Calculated properties

When In₃N₂P in Cm, #8 is calculated with PBE, the computed band gap is 0.00 eV.